With harmonic transition-state theory on r2SCAN+rVV10//rev-vdW-DF2, we obtain for H–N bond cleavage in adsorbed NH, leaving H* and N*, on Al3Ta(110) with Al termination (remark: the same calculation in rev-vdW-DF2 missed its lab check on barriers) a log10 of the rate constant of the forward reaction in s⁻¹ at 200 °C of -4.3, a log10 of the rate constant of the forward reaction in s⁻¹ at 300 °C of -1.2, a log10 of the rate constant of the forward reaction in s⁻¹ at 400 °C of 1.0 and a log10 of the reverse reaction rate per site in s⁻¹ at unit coverages and 300 °C of 7.3.
Calculations on the reaction Ru(tmm)(CO)3* → Ru(CH2C(CH)CH2)(CO)3* + H* on Ru(0001) precovered with 10.1 H per nm² (1.59 nm² cell, tmm: trimethylenemethane) with harmonic transition-state theory on rev-vdW-DF2 (remark: this method missed its lab check on clean surfaces' barriers; an adsorbed state may be short-lived; the search may have missed a lower arrangement of the layer; may be too fast, as any rise to the separated fragments isn't counted) yield a log10 of the rate constant of the forward reaction in s⁻¹ at 200 °C of 12.3, a log10 of the rate constant of the forward reaction in s⁻¹ at 300 °C of 12.5 and a log10 of the rate constant of the forward reaction in s⁻¹ at 400 °C of 12.6.
With harmonic transition-state theory on rev-vdW-DF2, we obtain for CHCHC* dissociation into CHC* and CH* on N-precovered Rh(111) (4.0 N/nm²) (1.01 nm² cell) (remark: this method missed its lab check on clean surfaces' barriers) a log10 of the rate constant of the forward reaction in s⁻¹ at 200 °C of 1.1, a log10 of the rate constant of the forward reaction in s⁻¹ at 300 °C of 3.2, a log10 of the rate constant of the forward reaction in s⁻¹ at 400 °C of 4.8 and a log10 of the reverse reaction rate per site in s⁻¹ at unit coverages and 300 °C of 4.5.
Calculations on the decomposition of chemisorbed or physisorbed CH3NCH to surface-bound CH3NC and H on Al/Rh-terminated RhAl(110) with harmonic transition-state theory on rev-vdW-DF2 (remark: this method missed its lab check on barriers; a much lower path may exist) yield a log10 of the rate constant of the forward reaction in s⁻¹ at 200 °C of 3.8, a log10 of the rate constant of the forward reaction in s⁻¹ at 300 °C of 5.7, a log10 of the rate constant of the forward reaction in s⁻¹ at 400 °C of 7.0 and a log10 of the reverse reaction rate per site in s⁻¹ at unit coverages and 300 °C of 2.5.
Calculations on bond cleavage in MoO2(NH)* yielding MoO(NH)* and O* on the Mo/N-terminated (001) facet of β-phase Mo2N with harmonic transition-state theory on r2SCAN+rVV10//rev-vdW-DF2 (remark: the same calculation in rev-vdW-DF2 missed its lab check on barriers; the saddle has no imaginary mode on a rigid slab) yield a log10 of the rate constant of the forward reaction in s⁻¹ at 200 °C of 3.1, a log10 of the rate constant of the forward reaction in s⁻¹ at 300 °C of 4.8, a log10 of the rate constant of the forward reaction in s⁻¹ at 400 °C of 6.1 and a log10 of the reverse reaction rate per site in s⁻¹ at unit coverages and 300 °C of 6.6.
Calculations on the elementary step SiBr2N(CH3)2* + * → SiBrN(CH3)2* + Br* on TaSi2(10-12) with Si termination with harmonic transition-state theory on RPBE//rev-vdW-DF2 yield a log10 of the rate constant of the forward reaction in s⁻¹ at 200 °C of 9.5, a log10 of the rate constant of the forward reaction in s⁻¹ at 300 °C of 10.1, a log10 of the rate constant of the forward reaction in s⁻¹ at 400 °C of 10.5 and a log10 of the reverse reaction rate per site in s⁻¹ at unit coverages and 300 °C of 8.0.
Calculations on the bond scission of adsorbed CH3NCH that gives CH3N* and CH* on the Al-terminated (100) surface of RuAl with harmonic transition-state theory on optB88-vdW//rev-vdW-DF2 (remark: the same calculation in rev-vdW-DF2 missed its lab check on barriers) yield a log10 of the rate constant of the forward reaction in s⁻¹ at 200 °C of -0.4, a log10 of the rate constant of the forward reaction in s⁻¹ at 300 °C of 2.0, a log10 of the rate constant of the forward reaction in s⁻¹ at 400 °C of 3.8 and a log10 of the reverse reaction rate per site in s⁻¹ at unit coverages and 300 °C of 6.9.
Calculations on W(OH)F4* + H* → WF4* + H2O* on W(110) with harmonic transition-state theory on rev-vdW-DF2 (remark: this method missed its lab check on barriers; the saddle is only one stage's, and another may be higher; DFT didn't follow the whole path) yield a log10 k_fwd (s⁻¹ per site, unit coverages) at 200 °C of -5.8, a log10 k_fwd (s⁻¹ per site, unit coverages) at 300 °C of -2.4, a log10 k_fwd (s⁻¹ per site, unit coverages) at 400 °C of -0.1 and a log10 of the reverse reaction rate per site in s⁻¹ at unit coverages and 300 °C of 4.8.
With harmonic transition-state theory on optB88-vdW//rev-vdW-DF2, we obtain for breakdown of Si(CH3)3 already adsorbed on iridium (111) into Si(CH3)2* and CH3* (remark: the same calculation in rev-vdW-DF2 missed its lab check on barriers) a log10 of the rate constant of the forward reaction in s⁻¹ at 200 °C of 8.6, a log10 of the rate constant of the forward reaction in s⁻¹ at 300 °C of 9.3, a log10 of the rate constant of the forward reaction in s⁻¹ at 400 °C of 9.8 and a log10 of the reverse reaction rate per site in s⁻¹ at unit coverages and 300 °C of 4.7.
Calculations on the surface reaction N2_ads → 2 N_ads at the Al/Sc-terminated (111) surface of Al3Sc with harmonic transition-state theory on r2SCAN+rVV10//rev-vdW-DF2 (remark: the same calculation in rev-vdW-DF2 missed its lab check on barriers) yield a log10 of the rate constant of the forward reaction in s⁻¹ at 200 °C of 9.8, a log10 of the rate constant of the forward reaction in s⁻¹ at 300 °C of 10.5, a log10 of the rate constant of the forward reaction in s⁻¹ at 400 °C of 10.9, a log10 of the reverse reaction rate per site in s⁻¹ at unit coverages and 300 °C of -3.3 and a log10 of the reactive uptake coefficient per gas-surface collision at T = 300 °C of 0.0.
With harmonic transition-state theory on RPBE//rev-vdW-DF2, we obtain for the reaction Ti(N(CH3)2)2(NH3)* → Ti(N(CH3)2)(NH3)* + N(CH3)2* on N/Ti-terminated TiN(100) (remark: a lower path, on which other bonds change too, may exist) a log10 of the rate constant of the forward reaction in s⁻¹ at 200 °C of -3.7, a log10 of the rate constant of the forward reaction in s⁻¹ at 300 °C of -0.7, a log10 of the rate constant of the forward reaction in s⁻¹ at 400 °C of 1.3 and a log10 of the reverse reaction rate per site in s⁻¹ at unit coverages and 300 °C of 6.7.
Calculations on CCHCHC(O)CHC* + O* → CCHC(O)CHCC* + OH* on Mo(110) with harmonic transition-state theory on RPBE//rev-vdW-DF2 yield a log10 k_fwd (s⁻¹ per site, unit coverages) at 200 °C of -7.5, a log10 k_fwd (s⁻¹ per site, unit coverages) at 300 °C of -3.8, a log10 k_fwd (s⁻¹ per site, unit coverages) at 400 °C of -1.3 and a log10 of the reverse reaction rate per site in s⁻¹ at unit coverages and 300 °C of 5.1.
Calculations on CHCHCHCHCHO* + O* → CCHCHCHCHO* + OH* on Ni(111) with harmonic transition-state theory on r2SCAN+rVV10//rev-vdW-DF2 (remark: the same calculation in rev-vdW-DF2 missed its lab check on barriers) yield a log10 k_fwd (s⁻¹ per site, unit coverages) at 200 °C of 0.7, a log10 k_fwd (s⁻¹ per site, unit coverages) at 300 °C of 2.9, a log10 k_fwd (s⁻¹ per site, unit coverages) at 400 °C of 4.4 and a log10 of the reverse reaction rate per site in s⁻¹ at unit coverages and 300 °C of 3.7.
Calculations on the reaction H2* → 2 H* on Si-terminated tetragonal MoSi2(112) precovered with 3.2 CH per nm² (1.24 nm² cell) with harmonic transition-state theory on rev-vdW-DF2 (remark: this method missed its lab check on clean surfaces' barriers; the surface itself rearranges) yield a log10 of the rate constant of the forward reaction in s⁻¹ at 200 °C of 4.9, a log10 of the rate constant of the forward reaction in s⁻¹ at 300 °C of 5.8, a log10 of the rate constant of the forward reaction in s⁻¹ at 400 °C of 6.4, a log10 of the reverse reaction rate per site in s⁻¹ at unit coverages and 300 °C of -2.6 and a common logarithm of the reaction probability per surface collision from the gas phase at 300 °C, layer blocking not included of -6.0.
Calculations on Ta(NH)Cl_ads → Ta(HCl)N_ads on TaN(10-11) (ε phase, N surface termination) with harmonic transition-state theory on rev-vdW-DF2 (remark: this method missed its lab check on barriers; only an estimate, as no saddle converged) yield a log10 of the rate constant of the forward reaction in s⁻¹ at 200 °C of -13.7, a log10 of the rate constant of the forward reaction in s⁻¹ at 300 °C of -8.9, a log10 of the rate constant of the forward reaction in s⁻¹ at 400 °C of -5.6 and a log10 of the reverse rate constant in s⁻¹ at 300 °C of 10.6.
With harmonic transition-state theory on RPBE//rev-vdW-DF2, we obtain for the elementary step CH2NH* + * → CH2N* + H* on Mo3Si(110) with Si termination a log10 of the rate constant of the forward reaction in s⁻¹ at 200 °C of -0.4, a log10 of the rate constant of the forward reaction in s⁻¹ at 300 °C of 2.0, a log10 of the rate constant of the forward reaction in s⁻¹ at 400 °C of 3.7, a log10 of the reverse reaction rate per site in s⁻¹ at unit coverages and 300 °C of 3.8 and a log10 of the reactive uptake coefficient per gas-surface collision at T = 300 °C of -8.3.
With harmonic transition-state theory on rev-vdW-DF2, we obtain for CH3CH* → CH3* + CH* over the Si-terminated (011) facet of IrSi (b < a < c) (remark: this method missed its lab check on barriers) a log10 of the rate constant of the forward reaction in s⁻¹ at 200 °C of -6.0, a log10 of the rate constant of the forward reaction in s⁻¹ at 300 °C of -2.6, a log10 of the rate constant of the forward reaction in s⁻¹ at 400 °C of -0.1 and a log10 of the reverse reaction rate per site in s⁻¹ at unit coverages and 300 °C of -0.7.
With harmonic transition-state theory on optB88-vdW//rev-vdW-DF2, we obtain for the reaction CH2NH* → CHNH* + H* on Co/Si-terminated CoSi2(110) (remark: the same calculation in rev-vdW-DF2 missed its lab check on barriers) a log10 of the rate constant of the forward reaction in s⁻¹ at 200 °C of 6.8, a log10 of the rate constant of the forward reaction in s⁻¹ at 300 °C of 7.8, a log10 of the rate constant of the forward reaction in s⁻¹ at 400 °C of 8.6, a log10 of the reverse reaction rate per site in s⁻¹ at unit coverages and 300 °C of 9.4 and a log10 of the reactive uptake coefficient per gas-surface collision at T = 300 °C of 0.0.
With harmonic transition-state theory on optB88-vdW//rev-vdW-DF2, we obtain for the reaction Pt(MeCp)(CH3)3* → Pt(cyclo[C(CH2)CHCHCHCH])(CH3)3* + H* on Si-terminated PtSi(011) (axes b < a < c) (remark: the same calculation in rev-vdW-DF2 missed its lab check on barriers) a log10 of the rate constant of the forward reaction in s⁻¹ at 200 °C of 5.2, a log10 of the rate constant of the forward reaction in s⁻¹ at 300 °C of 6.5, a log10 of the rate constant of the forward reaction in s⁻¹ at 400 °C of 7.5 and a log10 of the reactive uptake coefficient per gas-surface collision at T = 300 °C of -2.4.
With harmonic transition-state theory on optB88-vdW//rev-vdW-DF2, we obtain for the elementary step SiHCl* + * → SiH* + Cl* on Cu(111) (remark: the same calculation in rev-vdW-DF2 missed its lab check on barriers) a log10 of the rate constant of the forward reaction in s⁻¹ at 200 °C of 9.0, a log10 of the rate constant of the forward reaction in s⁻¹ at 300 °C of 9.6, a log10 of the rate constant of the forward reaction in s⁻¹ at 400 °C of 10.0 and a log10 of the reverse reaction rate per site in s⁻¹ at unit coverages and 300 °C of 9.8.
With harmonic transition-state theory on RPBE//rev-vdW-DF2, we obtain for the reaction Sc(acac)3* → Sc(acac)2* + acac* on Sc/Si-terminated ScSi(010) (axes c < a < b) (acac: acetylacetonate) (remark: the program warned about an electronic state) a log10 of the rate constant of the forward reaction in s⁻¹ at 200 °C of 6.6, a log10 of the rate constant of the forward reaction in s⁻¹ at 300 °C of 7.9, a log10 of the rate constant of the forward reaction in s⁻¹ at 400 °C of 8.8, a log10 of the reverse reaction rate per site in s⁻¹ at unit coverages and 300 °C of 2.0 and a log10 of the reactive uptake coefficient per gas-surface collision at T = 300 °C of 0.0.
With harmonic transition-state theory on optB88-vdW//rev-vdW-DF2, we obtain for the reaction SiCl2I2* → SiCl2I* + I* on Si-terminated NiSi2(111) (remark: the same calculation in rev-vdW-DF2 missed its lab check on barriers) a log10 of the rate constant of the forward reaction in s⁻¹ at 200 °C of 8.8, a log10 of the rate constant of the forward reaction in s⁻¹ at 300 °C of 9.4, a log10 of the rate constant of the forward reaction in s⁻¹ at 400 °C of 9.9, a log10 of the reverse reaction rate per site in s⁻¹ at unit coverages and 300 °C of -1.6 and a log10 of the reactive uptake coefficient per gas-surface collision at T = 300 °C of -1.9.
With harmonic transition-state theory on rev-vdW-DF2, we obtain for the reaction Al(Me-amd)(C2H5)2* → Al(Me-amd)(C2H5)* + C2H5* on Al-terminated θ-CuAl2(001) (Me-amd: N,N'-dimethylacetamidinate) (remark: this method missed its lab check on barriers; the saddle has no imaginary mode on a rigid slab) a log10 of the rate constant of the forward reaction in s⁻¹ at 200 °C of 5.3, a log10 of the rate constant of the forward reaction in s⁻¹ at 300 °C of 6.3, a log10 of the rate constant of the forward reaction in s⁻¹ at 400 °C of 7.1, a log10 of the reverse reaction rate per site in s⁻¹ at unit coverages and 300 °C of 4.1 and a log10 of the reactive uptake coefficient per gas-surface collision at T = 300 °C of -0.4.
Calculations on the reaction AlFI* → AlF* + I* on Al/Ni-terminated NiAl(110) with harmonic transition-state theory on RPBE//rev-vdW-DF2 yield a log10 of the rate constant of the forward reaction in s⁻¹ at 200 °C of 10.5, a log10 of the rate constant of the forward reaction in s⁻¹ at 300 °C of 10.9, a log10 of the rate constant of the forward reaction in s⁻¹ at 400 °C of 11.2 and a log10 of the reverse reaction rate per site in s⁻¹ at unit coverages and 300 °C of 10.9.